{"compound": "zirconium carbide", "space_group": "Fm-3m, #225", "system": "Ag diffusion by exchange with a vacancy, substitutional on the Zr site, paired with a Zr vacancy, chemical potentials limited by the elemental phases or spontaneous vacancy formation, competing compounds neglected", "method": "optB86b-vdW on r2SCAN geometries", "remark": "the same calculation in r2SCAN missed its lab check; a lower resting form isn't counted; an upper bound; a lower path may be missing; diffusion in real samples may be far faster", "activation energy of diffusion with equilibrium vacancies (Zr-rich) [eV]": 8.78, "activation energy of diffusion with equilibrium vacancies (C-rich) [eV]": 7.59}
{"compound": "copper dialuminide", "space_group": "I4/mcm, #140", "system": "Os diffusion by exchange with a vacancy, substitutional on the Al site, paired with an Al vacancy, chemical potentials limited by the elemental phases or spontaneous vacancy formation, competing compounds neglected", "method": "r2SCAN meta-GGA", "remark": "this method missed its lab check; diffusion in real samples may be far faster", "activation energy of diffusion with equilibrium vacancies (Cu-rich) [eV]": 2.13, "activation energy of diffusion with equilibrium vacancies (Al-rich) [eV]": 2.37}
{"compound": "tungsten", "space_group": "Pm-3n, #223", "system": "Pd diffusion by exchange with a vacancy, substitutional on the W site, paired with V_W", "method": "PBEsol on r2SCAN geometries", "remark": "the same calculation in r2SCAN missed its lab check on differences between solutes", "activation energy of diffusion with equilibrium vacancies [eV]": 6.68, "activation energy of diffusion at a fixed vacancy concentration [eV]": 2.93}
{"compound": "niobium trialuminide", "space_group": "I4/mmm, #139", "system": "Pt diffusion by exchange with a vacancy, substitutional on the Al site, paired with an Al vacancy, chemical potentials limited by the elemental phases or spontaneous vacancy formation, competing compounds neglected", "method": "RPBE on r2SCAN geometries", "remark": "the same calculation in r2SCAN missed its lab check; diffusion in real samples may be far faster", "activation energy of diffusion with equilibrium vacancies (Nb-rich) [eV]": 3.72, "activation energy of diffusion with equilibrium vacancies (Al-rich) [eV]": 4.28}
{"compound": "molybdenum mononitride", "space_group": "Pnma, #62", "system": "Zn diffusion by exchange with a vacancy, substituting for Mo, with an Mo vacancy partner, cell setting b < c < a, rich conditions bounded by the elemental phases or by spontaneous vacancy formation, other compounds neglected", "method": "r2SCAN meta-GGA", "remark": "this method missed its lab check; the perfect host can distort, which makes this less sure; a structure wasn't relaxed in its final electronic state; diffusion in real samples may be far faster", "activation energy of diffusion with equilibrium vacancies (Mo-rich) [eV]": 3.50, "activation energy of diffusion with equilibrium vacancies (N-rich) [eV]": 2.47}
{"compound": "AlOs", "space_group": "Pm-3m, #221", "system": "Cu diffusion by exchange with a vacancy, substitutional on the Al site, paired with an Al vacancy, chemical potentials limited by the elemental phases or spontaneous vacancy formation, competing compounds neglected", "method": "PBEsol on r2SCAN geometries", "remark": "the same calculation in r2SCAN missed its lab check; an upper bound; a lower path may be missing; diffusion in real samples may be far faster", "activation energy of diffusion with equilibrium vacancies (Os-rich) [eV]": 5.40, "activation energy of diffusion with equilibrium vacancies (Al-rich) [eV]": 6.11}
{"compound": "Al", "space_group": "Fm-3m", "system": "W migration by the vacancy mechanism, on Al's site, paired with a vacancy of Al", "method": "RPBE on r2SCAN geometries", "remark": "the same calculation in r2SCAN missed its lab check on differences between solutes", "activation energy of diffusion with equilibrium vacancies [eV]": 2.90, "activation energy of diffusion at a fixed vacancy concentration [eV]": 2.35}
{"compound": "niobium nitride", "space_group": "P-6m2, #187", "system": "Cr diffusion by exchange with a vacancy, substitutional on the Nb site, paired with a Nb vacancy, chemical potentials limited by the elemental phases or spontaneous vacancy formation, competing compounds neglected", "method": "optB86b-vdW on r2SCAN geometries", "remark": "the same calculation in r2SCAN missed its lab check; diffusion in real samples may be far faster", "activation energy of diffusion with equilibrium vacancies (Nb-rich) [eV]": 6.59, "activation energy of diffusion with equilibrium vacancies (N-rich) [eV]": 3.92}
{"compound": "rhodium aluminide", "space_group": "Pm-3m, #221", "system": "Ga diffusion by exchange with a vacancy, substitutional on the Rh site, paired with a Rh vacancy, chemical potentials limited by the elemental phases or spontaneous vacancy formation, competing compounds neglected", "method": "RPBE on r2SCAN geometries", "remark": "the same calculation in r2SCAN missed its lab check; an upper bound; diffusion in real samples may be far faster", "activation energy of diffusion with equilibrium vacancies (Rh-rich) [eV]": 4.49, "activation energy of diffusion with equilibrium vacancies (Al-rich) [eV]": 2.90}
{"compound": "RuSi", "space_group": "Pm-3m", "system": "Sn migration by the vacancy mechanism, starting from Sn on Ru's site and a vacancy of Ru, whose lowest pair has Sn moved to Si's site, rich limits set by the pure elements or spontaneous vacancies, ignoring other compounds", "method": "PBEsol on r2SCAN geometries", "remark": "the same calculation in r2SCAN missed its lab check; may not be converged with the cell's size; an upper bound; diffusion in real samples may be far faster", "activation energy of diffusion with equilibrium vacancies (Ru-rich) [eV]": 4.45, "activation energy of diffusion with equilibrium vacancies (Si-rich) [eV]": 3.53}
{"compound": "nickel monoaluminide", "space_group": "Pm-3m, #221", "system": "Si diffusion by exchange with a vacancy, initial Si substitution on the Ni sublattice with an Ni vacancy, most stable pair places Si on an Al site, chemical-potential bounds set by the pure elements or zero vacancy formation energy, no other compounds considered", "method": "PBEsol on r2SCAN geometries", "remark": "the same calculation in r2SCAN missed its lab check; an upper bound; diffusion in real samples may be far faster", "activation energy of diffusion with equilibrium vacancies (Ni-rich) [eV]": 3.01, "activation energy of diffusion with equilibrium vacancies (Al-rich) [eV]": 1.90}
{"compound": "RhSi", "space_group": "Pnma", "system": "Cd migration by the vacancy mechanism, on Si's site, paired with a vacancy of Si, axes b < a < c, rich limits set by the pure elements or spontaneous vacancies, ignoring other compounds", "method": "PBEsol on r2SCAN geometries", "remark": "the same calculation in r2SCAN missed its lab check; diffusion in real samples may be far faster", "activation energy of diffusion with equilibrium vacancies (Rh-rich) [eV]": 2.24, "activation energy of diffusion with equilibrium vacancies (Si-rich) [eV]": 4.01}